DFT results

HfZrNb2Se8, nanosheet, cell parameters taken from HfZrTi2Se8 / LDA / work function 5.28 eV
FeCoTe2, nanosheet, +1.5% equibiaxial in-plane strain / PBEsol (remark: doubtful) / work function 4.00 eV
HfSnS2Se2, sheet, +3% biaxial strain in its plane / PBE / work function 6.13 eV
Pd2SeTe, nanosheet, cell parameters taken from Ni2SeTe / RPBE (remark: doubtful) / work function 4.90 eV
HfSnSeS3, nanosheet, uniaxial strain εxx = -1%, x ∥ shortest lattice vector / PBEsol / work function 6.11 eV
WHfS4, nanosheet, cell parameters taken from WMoS4 / r²SCAN / work function 6.04 eV
AuGaSeTe, nanosheet / PBEsol (remark: doubtful) / work function 5.21 eV
VCl3, nanosheet, -1.2% equibiaxial in-plane strain / PBE / work function 5.82 eV
TaSe2, nanosheet / PBEsol / work function 5.44 eV
HfVTe4, nanosheet / PBE (remark: doubtful) / work function 4.61 eV
TaWS4, sheet, +4.5% biaxial strain in its plane / r²SCAN / work function 6.10 eV
SnSTe, sheet / LDA (remark: doubtful) / work function 5.59 eV
ZrVAs2Cl2, nanosheet / AM05 (remark: doubtful) / work function 4.95 eV
Ta3NbS8, sheet / r²SCAN / work function 6.10 eV
Mn2SeTe, nanosheet / PBEsol (remark: not the ground state; doubtful) / work function 4.53 eV
NbOS, nanosheet, +2.4% equibiaxial in-plane strain / r²SCAN (remark: doubtful) / work function 6.18 eV
TaS2, sheet / BLYP / work function 4.87 eV
HfZrBi2ICl, nanosheet / r²SCAN / work function 4.40 eV
WVS2Te2, sheet, +1.5% biaxial strain in its plane / PBEsol (remark: doubtful) / work function 4.81 eV
Ta2PdS6, sheet, +1.5% biaxial strain in its plane / PBE / work function 5.70 eV
C, nanosheet / r2SCAN+D4 (remark: doubtful) / work function 4.27 eV
Ca2CuO2Br2, nanosheet, +2.4% equibiaxial in-plane strain / LDA / work function 5.70 eV
RuOCl2, sheet, +2% biaxial strain in its plane / PBE / work function 5.83 eV
NbS2, nanosheet, +2% equibiaxial in-plane strain / PBEsol / work function 6.15 eV